DFT results

Cu on Ti's site in anatase TiO2 in I41/amd (charge 0, spin 3/2, about C2v symmetry, nucleus: Cu with 6 O at 1.96 to 2.02 Å, part of the defect and with the most spin) was studied in HSE06 (remark: transition-metal guests' couplings missed their lab check; a lower, rearranged state exists; the orbital term is left out, and may be large), where its b(⁶³Cu) in A∥ = a + 2b equals -3.30 MHz.
The F_O–C_O complex in beta-Ga2O3 in C2/m, #12 (lowest-energy structure taken separately for each charge) was studied in HSE06 (remark: not checked against measurements), where its change in defect formation energy at -1.5% volumetric strain under hydrostatic deformation, charge state -1, Fermi level at the VBM equals 210 meV, its change in defect formation energy at +1.5% volumetric strain under hydrostatic deformation, charge state -1, Fermi level at the VBM equals -211 meV, its change in defect formation energy at -2% biaxial strain in the (001) plane for charge state -1, with the Fermi level at the VBM equals 455 meV, its change in defect formation energy at +2% biaxial strain in the (001) plane for charge state -1, with the Fermi level at the VBM equals -550 meV, its formation energy change ΔE_form at the VBM for defect charge -1 (uniaxial stress ∥ [100], -1% strain) equals 68 meV and its formation energy change ΔE_form at the VBM for defect charge -1 (uniaxial stress ∥ [100], +1% strain) equals -70 meV.
Within LAK on r²SCAN geometries, a Zn atom (neighbours O at 1.93, 1.97 and 2.02 Å; H at 2.25 Å; nearest metal Zn at 2.89 Å; 2.18 Å from the defect) at an O vacancy holding one H (charge 0; as H on metal; the missing O was bonded to 1 Ga and 3 Zn; nearest metals Ga at 1.8 Å, Zn at 2.1 Å, Zn at 2.2 Å, Zn at 3.0 Å and Ga at 3.3 Å) in gallium zinc oxide (amorphous, 1 Ga per 2 Zn) (remark: a learned potential made the glass; this form is never the stable one in HSE06) is found to have a Ns↑ − Ns↓ in the atom's PAW sphere of 0.015 electrons, a p-electron spin moment of the atom within its PAW sphere of 0.012 electrons and an atomic d spin population ρd within the PAW radius of 0.015 electrons.
Within PBE0-D3(BJ), the gas-phase reaction MnCp(CO)2(NH3) → MnCp(CO)(NH3) + CO is found to have a length of the Mn-C bond to the dissociating ligand before dissociation of 1.762 Å, a Σ(Wiberg-Mayer bond orders) to the leaving ligand of 1.13, a relaxed force constant of the bond that breaks of 339 N/m, a Σq_Bader over the atoms of the leaving ligand, reactant state of -0.35 e and a vertical bond dissociation energy, electronic energy only of 211 kJ mol⁻¹.
Within DD-RSH-CAM, Ru_Mo in molybdenite (MoS2) in P6_3/mmc, #194 is found to have a highest stable charge state of 1 e.
Within PBEsol, S at the [001] Σ13 (320) symmetric tilt grain boundary in fcc Cu (area per solute atom of 0.69 nm²) (remark: the same calculation in r2SCAN missed its lab check) is found to have a solute segregation energy to the lowest-energy site from a substitutional site in bulk Cu (negative if bound) of -0.84 eV.
Within PBE0-D3(BJ), the gas-phase reaction TiBr4 → TiBr3 + Br is found to have a length of the Ti-Br bond to the dissociating ligand before dissociation of 2.311 Å, a Σ(Wiberg-Mayer bond orders) to the leaving ligand of 1.12, a relaxed force constant of the bond that breaks of 223 N/m, a Σq_Bader over the atoms of the leaving ligand, reactant state of -0.48 e and a vertical bond dissociation energy, electronic energy only of 349 kJ mol⁻¹.
Within LDA, polar orthorhombic (space group No. 29) ZrO2 co-substituted with La (6.25% of cation sites) and Ti (3.12% of cation sites) plus compensating O-site vacancies (1.56% of O sites) (all stresses relaxed to zero, one SQS model Zr29La2TiO63, homogeneous (not domain-wall) switching with polar and spacer layers swapped) (remark: the same calculation in r2SCAN+rVV10 missed its lab check; real films switch at far lower fields) is found to have a forward intrinsic coercive field (maximum-slope estimate from the switching path) of 6.5 MV/cm and a theoretical intrinsic coercivity from the steepest slope of the polarization-reversal path, backward of 6.4 MV/cm.
Within r²SCAN+rVV10, tetraisopropoxohafnium adsorbed on a full inhibitor layer of acetic acid (bound by AcOH → C2H3O2* + ½ H2; 7.4 per nm²) on clean (110) surface of tungsten (in-plane cell area 1.48 nm²) is found to have a smallest adsorbate–inhibitor H–H separation of 2.01 Å, a height of the precursor Hf atom above the topmost heavy atom of the undisturbed layer of 3.5 Å and a sum of the Bader net atomic charges over the adsorbed molecule of 0.00 e.
An In atom (neighbours O at 2.10, 2.13, 2.15, 2.23, 2.26 and 2.40 Å; nearest metal Zn at 3.07 Å; 4.02 Å from the defect) at an O vacancy holding one H (charge 0; as H on metal; the missing O was bonded to 1 In, 1 Ga and 1 Zn; nearest metals Ga at 1.6 Å, In at 1.8 Å, Ga at 2.6 Å, Ga at 3.5 Å and Ga at 3.6 Å) in amorphous-phase InGaZnO4 was studied in r²SCAN (remark: not checked against measurements; a learned potential made the glass; the structure isn't a minimum in HSE06; this method's Ga and In couplings were 30 to 70% too small in two measured radicals; the isotropic part lacks core polarization; this form is never the stable one in HSE06), where its a_iso(¹¹⁵In) equals 70.1 MHz, its ¹¹⁵In hyperfine interaction along the principal axis of weakest coupling equals 68.1 MHz, its principal value of A(¹¹⁵In) with the second-largest magnitude equals 68.1 MHz and its strongest principal hyperfine coupling to the indium-115 nucleus equals 74.2 MHz.
Within scalar-relativistic PBE0, an isolated pair of neutral Ti and Zn atoms (lowest electronic state found, head-on collision, by centre-of-mass energy) (remark: not checked against measurements) is found to have a minimum interatomic separation R_min in a collision at 1 eV of 2.064 Å, a minimum interatomic separation R_min in a collision at 3 eV of 1.841 Å, a minimum interatomic separation R_min in a collision at 10 eV of 1.534 Å, a minimum interatomic separation R_min in a collision at 30 eV of 1.248 Å, a minimum interatomic separation R_min in a collision at 100 eV of 0.965 Å and a minimum interatomic separation R_min in a collision at 300 eV of 0.727 Å.
The reaction Mo(PhEt)2 → C16H19Mo* + H* (by C-H scission; Mo(PhEt)2 = bis(ethylbenzene)molybdenum) at a full inhibitor layer of pyridine (bound by pyridine → C5H4N* + ½ H2; 4.6 per nm²) on bare Mo(110) (1.54 nm² cell) was studied in r²SCAN+rVV10, where its Bader charge on the reacting Mo atom in the transition state equals 0.27 e, its Bader charge on the reacting C atom in the transition state equals -0.25 e and its Bader charge on the reacting H atom in the transition state equals -0.17 e.
The reaction O-H* + HfCl4 → O-HfCl3* + HCl at a full inhibitor layer of (dimethylamino)trimethylsilane (bound by SiMe3(NMe2) + H* → SiC3H9* + C2H7N; 2.8 per nm²) on Cu2O(100) with 5.6 bridging OH per 100 Å² (model for the native oxide on copper) (1.43 nm² slab cell, gas phase at 10 Pa) was studied in transition-state theory on optB88-vdW//r²SCAN+rVV10 (remark: not checked against measurements; from a constrained structure, not a true saddle; the products lie above the transition state; the separated products may be too high; with estimated vibrations), where its log10 of the net rate per site in s⁻¹ at 150 °C, ignoring competing reactions equals -16.7, its log10 of the net rate per site in s⁻¹ at 250 °C, ignoring competing reactions equals -13.1 and its log10 of the net rate per site in s⁻¹ at 350 °C, ignoring competing reactions equals -10.7.
An O atom (neighbours Ga at 1.86 Å (which has 4 O), Ga at 1.89 Å (5 O), In at 2.15 Å (4 O); 5.02 Å from the defect) at an O vacancy holding one H (charge 0; as H on metal; the missing O was bonded to 3 Ga; nearest metals Ga at 1.7 Å, Ga at 1.9 Å, Ga at 2.2 Å, In at 3.1 Å and Ga at 3.4 Å) in indium gallium oxide (amorphous, 1 In per 5 Ga) was studied in LAK on r²SCAN geometries (remark: a learned potential made the glass; this form is never the stable one in HSE06), where its Ns↑ − Ns↓ in the atom's PAW sphere equals 0.010 electrons and its p-electron spin moment of the atom within its PAW sphere equals 0.068 electrons.
Within a collision-limit estimate on r²SCAN-D4//PBE0-D3(BJ) with Lindemann falloff, the gas-phase reaction Hdmpd → dmpd + H (Hdmpd: 2,4-dimethyl-1,3-pentadiene, dmpd: 2,4-dimethylpentadienyl) (remark: not checked against measurements) is found to have a decadic logarithm of the maximum rate coefficient in s⁻¹ at 300 °C in 100 Pa of N2 of -13.4.
the gas-phase dissociative ionization e⁻ + HfF2(NMe2) → HfF2⁺ + NMe2 + 2 e⁻ was studied in ωB97M-V//ωB97X-D3(BJ) (remark: not checked against measurements), where its thermochemical reaction threshold ΔE(0 K) equals 11.58 eV.
Interstitial Cr in diamond cubic Si in Fd-3m (charge +1, spin 5/2, about Td symmetry, nucleus: Si with 4 Si at 2.35 to 2.36 Å, 5.95 Å from the atom with the most spin, mean of 12 alike) was studied in HSE06 (remark: the isotropic part lacks core polarization), where its ²⁹Si isotropic hyperfine coupling constant equals -1.12 MHz and its ²⁹Si anisotropic HFCC A_aniso (A∥ = A_iso + 2A_aniso) equals -0.14 MHz.
Within LAK on r²SCAN geometries, an O atom (bonded to 3 Ga; 3.93 Å from the defect) at interstitial H (charge +1; as a hydroxyl; nearest metals Zn at 2.5 Å, In at 2.5 Å, Ga at 2.5 Å, Zn at 2.6 Å and In at 2.7 Å) in amorphous 1:3:2 indium-gallium-zinc oxide (remark: such values missed their lab check; a learned potential made the glass) is found to have a nuclear quadrupole coupling constant C_Q of ¹⁷O of 4.97 MHz.
The band of the antisymmetric Si-H stretch of SiH3 bonded to Si (one mode per cell) at the reacting site after the step Si2H6(g) → Si2H5* + H* (at the two atoms of one dimer (bare Si and bare Si)) on clean Si0.25Ge0.75(001)-2×1 (2.5 nm² cell) was studied in PBEsol (remark: not checked against measurements; the product may have lower forms), where its out-of-plane IR intensity per cell equals 25 km/mol.
Within PBEsol, polar orthorhombic (Pca21) Hf0.5Zr0.5O2 with Ca on 3.12% of the cation sites and compensating vacancies on 1.56% of the O sites ((111) film at -3% biaxial strain, one quasi-random Zr16Hf15CaO63 cell, single domain, axis 1 the long one and 3 along the polarization as counted from fluorite) (remark: not checked against measurements) is found to have a piezoelectric stress constant e33 of -2.29 C/m2, a piezoelectric stress constant e31 of -0.70 C/m2, a piezoelectric stress constant e32 of -1.97 C/m2, a piezoelectric stress constant e15 of -0.05 C/m2 and a piezoelectric stress constant e24 of 0.80 C/m2.
Within DD-PBE0 on HSE06 geometries, Ge on Si's site next to interstitial H in 4H-SiC in P63mc (4H polytype, charge 0, spin 1/2, on the quasi-cubic site of Si, about Cs symmetry, nucleus: Si with 4 C at 1.88 to 1.89 Å, 3.95 Å from the atom with the most spin) (remark: this charge is never the stable one; the isotropic part lacks core polarization) is found to have a ²⁹Si isotropic hyperfine coupling constant of -25.3 MHz and a ²⁹Si anisotropic HFCC A_aniso (A∥ = A_iso + 2A_aniso) of -3.76 MHz.
interstitial H near the interface of amorphous Al2O3 on β-Ga2O3(-201) (4.0 Å into the β-Ga2O3 from interface 2, bonded to 1 O at charge +1, bonded to 2 Ga at charge -1) was studied in HSE06 (remark: one site in one model; one charge is only metastable; this method missed its lab check; includes rebonding), where its ΔQ (+1/-1) equals 5.2 amu^½ Å.
Within ωB97M-V/SMD//B3LYP-D4, the third transition state in the aqueous oxidation of the Si-Si bond of SiH(SiH3)F-SiH3 (a cluster model of silicon) by HO2⁻ (3 further explicit waters, etchant at 1 mol/L, multistep oxidation; at this point: Si-O forms and Si-O breaks) is found to have a Wiberg bond index (WBI) for the Si-Si bond to the departing group of 0.94, an IAO-derived charge of the silicon center of 0.68 e, a charge of the departing Si atom in the intrinsic atomic orbital basis of 0.48 e and a bond order (Wiberg) of the nascent Si–O bond of 0.07.
Within LDA, polar orthorhombic (Pca21) Hf0.5Zr0.5O2 with Ge on 6.25% of the cation sites and uncompensated vacancies on 3.12% of the O sites (stress-free, one quasi-random Hf15Zr15Ge2O62 cell, uniform polarization reversal with the polar and spacer layers swapping roles) (remark: not checked against measurements) is found to have a switching barrier Eb of 52.2 meV per formula unit, a total energy change on polarization reversal with the dopant configuration frozen of 39.2 meV per formula unit and a c-axis spontaneous polarization, half the polarization change on switching of 47.4 μC/cm².
an isolated neutral V–Cd atom pair (energetically lowest electronic state obtained) was studied in scalar-relativistic r²SCAN, where its gap from the lowest to the next electron configuration found with the atoms 0.8 Å apart equals 0.38 eV, its gap from the lowest to the next electron configuration found with the atoms 0.9 Å apart equals 0.37 eV, its gap from the lowest to the next electron configuration found with the atoms 1 Å apart equals 0.34 eV, its gap from the lowest to the next electron configuration found with the atoms 1.1 Å apart equals 0.83 eV, its gap from the lowest to the next electron configuration found with the atoms 1.2 Å apart equals 0.09 eV and its gap from the lowest to the next electron configuration found with the atoms 1.3 Å apart equals 0.45 eV.
Within r²SCAN, Ru at the fcc Rh Σ5 (310)[001] symmetric tilt GB (solute swapped for a Rh atom 1.8 Å from the plane of the boundary, one per 0.91 nm² of boundary area) (remark: this method missed its lab check) is found to have a dopant or impurity segregation energy, bulk Rh substitutional site as zero (negative if trapped) of 0.02 eV.
Within HSE06, an O vacancy with added F near the interface of Al2O3 on GaN(0001) (interface 1 between GaN (Ga face, (0001)) and amorphous Al2O3, 0.8 Å into the Al2O3) (remark: one site in one model; not checked against measurements) is found to have a binding energy (positive if bound) relative to interstitial F 5.2 Å into the amorphous Al2O3 (Fermi level at the CBM of GaN) of -0.20 eV.
the CO2 adsorbate on Ru(10-15) was studied in detailed balance with unit sticking on r²SCAN+rVV10//rev-vdW-DF2 (remark: the same calculation in rev-vdW-DF2 missed its lab check on binding energies), where its lg(k_des/s⁻¹) at T = 200 °C equals 0.7, its lg(k_des/s⁻¹) at T = 300 °C equals 3.4 and its lg(k_des/s⁻¹) at T = 400 °C equals 5.3.
an isolated pair of neutral Ga and Os atoms (lowest electronic state found, relative to the separate atoms) was studied in scalar-relativistic r²SCAN (remark: not checked against measurements; lacks spin-orbit coupling, which matters here), where its energy relative to the separated atoms at R = 1.6 Å equals 9.092 eV, its energy relative to the separated atoms at R = 1.8 Å equals 1.586 eV, its energy relative to the separated atoms at R = 2 Å equals -1.481 eV and its energy relative to the separated atoms at R = 2.2 Å equals -2.722 eV.
Within CCSD(T)//PBE0-D3(BJ), the gas-phase reaction WOF4(AsH3) → WOF4 + AsH3 is found to have a bond dissociation enthalpy (BDE) at 298 K of 36.0 kJ mol⁻¹.
a-Ga-Zn-O (Ga:Zn = 1:5) containing an O_i defect (at a site where it relaxes in charge state 0 to a peroxide ion, with O–Zn bonds of 1.94 and 2.00 Å on one O and 1.96 and 1.97 Å on the other) was studied in HSE06 (relaxed in HSE06) (remark: a learned potential made the glass; not checked against measurements, and a related check on crystals missed; one site in one model), where its effective U of the defect equals -0.55 eV.
Within HSE06, Co_Hf in monoclinic HfO2 in P2_1/c, #14 (spin state with total moment 3 μB for defect charge +2 and 2 μB for defect charge +1, metastable form of the defect at charge +1) (remark: the same atoms are lower as another defect; the spin is unsure) is found to have a ΔQ (+2/+1) of 3.41 amu^½ Å and a max. atomic displacement, +2/+1 of 0.18 Å.